Calculated properties

CsSn₂Br₅ in Fmmm, No. 69, neutral Br-site vacancy (4-fold site), 32-site supercell, all Δμ = 0 relative to the elemental phases by HSE (remark: doubtful: it includes the strain energy of another functional's geometry) -> E_f 3.05 eV
In₄N₃As in P3m1, No. 156, neutral In-site vacancy (site 3 of 4), 32-site supercell, all Δμ = 0 relative to the elemental phases by HSE (remark: doubtful: it includes the strain energy of another functional's geometry) -> E_f 0.44 eV